Calculated properties

When SiCN2 [Pmn21] (+1% biaxial strain in the (001) plane) is calculated with DD-r2SCANH, the calculated min. direct gap is 3.978 eV. We ran r2SCAN on BaSrCdB2O6 [Cm] and found that its calculated energy gap is 3.88 eV.